First-principles data

We ran r2SCAN+rVV10 on an unsupported (011) nanosheet comprising 12 cationic layers of orthorhombic Pca21-Hf0.5Zr0.5O2 (polar c axis, layer-by-layer Hf/Zr ordering, coverage of 3 H2O on each face with 1 H⁺ relocated from the positive to the negative face, both per 37 Å²) (remark: not checked against measurements; some molecules are loosely bound and turn easily; sensitive to the arrangement of H) and found that its vacuum level at the polarization's positive face minus that at its negative face is -0.51 eV.
We ran PBEsol on r2SCAN+rVV10 geometries on a free-standing (0001) film of 6 cation layers cut from wurtzite (P63mc) ZnO (2×2 cell, with 4 × (F⁻ added on the positive face and H⁺ added on the negative face) per 36 Å² cell) (remark: not checked against measurements; the relaxation didn't fully converge; unsure, as the film's gap is nearly or fully closed in r2SCAN+rVV10; without spin, though a triplet is lower in r2SCAN+rVV10; some molecules are loosely bound and turn easily; sensitive to the arrangement of H) and found that its vacuum level at the polarization's positive face minus that at its negative face is 4.43 eV.
We ran LDA on r2SCAN+rVV10 geometries on an unsupported (101) nanosheet comprising 6 cationic layers of orthorhombic Pca21-ZrO2 (P along [001], double-sided H2O adsorption (3 per face) with 1 H⁺ removed at P+ and re-adsorbed at P−, all per 37 Å² cell) (remark: not checked against measurements; sensitive to the arrangement of H) and found that its vacuum level at the polarization's positive face minus that at its negative face is -0.37 eV.
When an unsupported (111) nanosheet comprising 5 cationic layers of orthorhombic Pca21-HfO2 (polar c axis, 1 × (3 O → 2 N) per 45 Å² cell on each surface) is calculated with r2SCAN+rVV10 (remark: not checked against measurements), the vacuum level at the polarization's positive face minus that at its negative face is -1.49 eV and the change in ionisation energy from the bare film (from the bulk band edge, mean of both faces) is -0.79 eV.
We ran HSE06 on r2SCAN+rVV10 geometries on a free-standing (0001) film of 6 cation layers cut from wurtzite (P63mc) AlN (2×2 cell, with 1 × (Cl⁻ added on the positive face and H⁺ added on the negative face) per 33 Å² cell, faces named by its polarization as cut) (remark: not checked against measurements; the film left that phase as it relaxed, and what it became depends on the search; sensitive to the arrangement of H) and found that its vacuum level at the polarization's positive face minus that at its negative face is 4.08 eV.